First-principles data

[MVS] Sc2ZrO in Cmmm: D(E) averaged from about 0.2 eV below to about 0.2 eV above EF = 0.816 states/eV per atom, ⟨vF⟩ = 3.148 10⁵ m/s
[r2SCAN+SOC] Ag8Ge (100) surface in I4/mmm, tetragonal, d_slab = 4.3 Å (remark: doubtful): D(E) averaged from about 0.2 eV below to about 0.2 eV above EF = 0.373 states/eV per atom
[HSE03] Fe3As (0001) surface in P63/mmc, hexagonal, d_slab = 6.3 Å: D(E) averaged from about 0.2 eV below to about 0.2 eV above EF = 0.315 states/eV per atom, electron spin polarization in an energy window around EF = -62.48 %, maximum local spin moment = 3.225 Bohr magnetons
[DFT-HSE06] Ta3Mo5 (100) surface in I4mm, tetragonal, d_slab = 9.0 Å: D(E) averaged from about 0.2 eV below to about 0.2 eV above EF = 0.552 states/eV per atom